Calculated properties

1. CH₃CH₂CH₂CH₂ adsorbate on W(110): rev-vdW-DF2 closest C(ads)–W(surf) contact 2.26 Å, closest H(ads)–W(surf) contact 2.00 Å, longest C–H bond in the adsorbed species 1.18 Å, longest C–C bond in the adsorbed species 1.53 Å